Computed values

Task: estimate the r2SCAN ΔSCF on r2SCAN+rVV10 geometries result for a C atom (in C2H6In; bonded to 3 H and In; one of 2 alike) of the adsorbed product of the step O-H* + InMe3 → O-InMe2* + CH4 on hydroxylated α-Al2O3 (0001) facet with bridge-bonded OH at a surface concentration of 15.3/nm² (adsorption density 0.73 nm⁻²) (remark: not checked against measurements; the product may have lower forms).
Answer: core-level C 1s binding-energy shift (relative to C bonded to 3 H and In in gaseous InMe3) -1.18 eV, initial-state part of the C 1s shift (relative to C bonded to 3 H and In in gaseous InMe3) -0.32 eV and final-state (screening) part of the C 1s shift (relative to C bonded to 3 H and In in gaseous InMe3) -0.86 eV

Task: estimate the HSE06 ΔSCF on r2SCAN+rVV10 geometries result for a C atom (in a molecule with no bond to the surface; bonded to 3 H and Si; one of 3 alike) of intact adsorbed trimethyl(pyrrolidino)silane on α-cristobalite SiO2(101) slab with single (Q3) silanols at a coverage of 4.9 nm⁻² (adsorption density 0.61 nm⁻²) (remark: not checked against measurements).
Answer: core-level C 1s binding-energy shift (relative to C bonded to 3 H and Si in gaseous SiMe3(NC4H8)) 0.00 eV

Q: What does r2SCAN ΔSCF on r2SCAN+rVV10 geometries give for a C atom (bonded to 2 F and 2 C; one of 4 alike) of intact adsorbed octafluorocyclobutane on hydroxylated m-HfO2(-111) with terminal and bridging OH coverages of 2.3 and 2.3 nm⁻² (adsorption density 0.76 nm⁻²) (remark: not checked against measurements)?
A: The core-level C 1s binding-energy shift (relative to C bonded to 2 F and 2 C in gaseous C4F8) is -0.47 eV, the initial-state part of the C 1s shift (relative to C bonded to 2 F and 2 C in gaseous C4F8) is 0.44 eV and the final-state (screening) part of the C 1s shift (relative to C bonded to 2 F and 2 C in gaseous C4F8) is -0.91 eV.

Q: What does HSE06 ΔSCF on r2SCAN+rVV10 geometries give for a C atom (in C10H14IrO4; bonded to H and 2 C; one of 2 alike) of the adsorbed product of the step N-H* + Ir(acac)3 → N-Ir(acac)2* + Hacac on (0001) surface of β-Si3N4 with NH2 and NH coverages of 6.0 and 6.0 nm⁻² (adsorption density 0.67 nm⁻²) (remark: not checked against measurements; the product may have lower forms; less sure, as electrons probably drifted into a level that the hole pulls down)?
A: The core-level C 1s binding-energy shift (relative to C bonded to H and 2 C in gaseous Ir(acac)3) is -0.65 eV.

Q: What does RPBE ΔSCF on r2SCAN+rVV10 geometries give for a C atom (in C5H5Ru; bonded to H, 2 C and Ru; one of 5 alike) of the adsorbed product of the step RuCp2 → Ru(C5H5)* + C5H5* on bare Mo(110) (coverage 0.89 per nm²) (remark: not checked against measurements; the product may have lower forms)?
A: The core-level C 1s binding-energy shift (relative to C bonded to H, 2 C and Ru in gaseous RuCp2, after adding the adsorbate-free surface's work function) is -1.13 eV.

Task: estimate the RPBE ΔSCF on r2SCAN+rVV10 geometries result for a C atom (bonded to 2 O and C) of intact adsorbed tBuCOOH on Ru(0001)-(2×2) with 0.25 ML of O in hcp sites (adsorption density 0.99 nm⁻²) (remark: not checked against measurements).
Answer: core-level C 1s binding-energy shift (relative to C bonded to 2 O and C in gaseous tBuCOOH, after adding the adsorbate-free surface's work function) -2.04 eV

Q: What does PBEsol ΔSCF on r2SCAN+rVV10 geometries give for a C atom (in C4H10AlO; bonded to 3 H and Al) of the adsorbed product of the step Si-H* + AlMe2(OiPr) → Si-AlMe(OiPr)* + CH4 on Si(100)-(2×1), with one H on each dimer atom (coverage 0.85 per nm²) (remark: not checked against measurements; the product may have lower forms)?
A: The core-level C 1s binding-energy shift (relative to C bonded to 3 H and Al in gaseous AlMe2(OiPr)) is -1.20 eV.

Q: What does PBEsol ΔSCF on r2SCAN+rVV10 geometries give for a C atom (in C4H10Ga; bonded to 2 H, C and Ga; one of 2 alike) of reacted GaEt3 (split into C4H10Ga (on Co) and C2H5 (on Co)) on clean Co(0001) (adsorption density 1.19 nm⁻²) (remark: not checked against measurements; other products may be lower)?
A: The core-level C 1s binding-energy shift (relative to C bonded to 2 H, C and Ga in gaseous GaEt3, after adding the adsorbate-free surface's work function) is -1.22 eV.